* oxygen vacancy in low-density amorphous InGaZnO4 (4.75 g/cm³), 168-atom supercell, sample 8, EF at the CBM, referenced to ½O2: r²SCAN (remark: a learned potential made the glass; not checked against measurements; corrected for the glass's own relaxation; a lower path may be missing) lowest formation energy plus long-range migration barrier (charge +2) 4.00 eV